Q: What does GGA-PBEsol give for the (100) surface plane of B2 C1 Ni2 Sm1 [I4/mmm] (5.4 Å thin film)?
A: The work function is 3.86 eV.

Task: estimate the GGA-PBEsol result for a (0 0 1)-oriented surface of MgScZn<sub>3</sub> [Cmcm] (6.5 Å slab).
Answer: work function 4.21 eV

Q: What does PBEsol+DMFT give for the (001) surface of FeCoNi [Pnma] (7.4 Å film)?
A: The maximum dynamically screened moment of a d shell in the paramagnetic state is 2.718 Bohr magnetons and the largest equal-time local magnetic moment of any d shell is 2.867 Bohr magnetons.

Task: estimate the rev-vdW-DF2 result for a (1 1 0)-oriented surface of LaPt [Fm-3m] (16.8 Å slab).
Answer: work function 3.44 eV

Task: estimate the HSE result for La<sub>2</sub>Se<sub>2</sub>HF [P-6m2].
Answer: calculated width of the largest electronic gap close to E<sub>F</sub> 2.670 eV and calculated E<sub>LUMO</sub> − E<sub>HOMO</sub> 2.670 eV

Task: estimate the HSE result for an Y<sub>La</sub> center in LaNiCu<sub>2</sub> [P6<sub>3</sub>/mmc] (with 25% yttrium).
Answer: electronic DOS in a window of about ±0.4 eV centered on the Fermi energy 0.468 states/eV per atom

Task: estimate the HSE06+D3(BJ) result for HfZr<sub>3</sub>Sn<sub>2</sub>S<sub>4</sub>Se<sub>8</sub> [Cm].
Answer: calculated energy band gap 1.01 eV

Task: estimate the v2-sregTM result for a (0 0 1)-oriented surface of MgH<sub>2</sub>OCl<sub>2</sub> [Pnma] (11.3 Å slab).
Answer: electron affinity χ 2.95 eV